First-principles data

| compound | case | functional | remark | ΔE$_{rem}$ (minimum over sites found, any ligands supplied by the surface) [eV] |
|---|---|---|---|---|
| Si(111), with one Cl on each top Si atom, after adsorbing 1.7 Cl per nm² | removal of one surface atom as SiCl2(g), 1.15 nm² cell | r2SCAN+rVV10 | not checked against measurements; a rebuilt layer, which a real surface needn't reach; an upper bound | 1.87 |